Computed values

rhombohedral GaAlP2 (space group R3m); GFN1-xTB (tight binding); volume 23.0 Å³/atom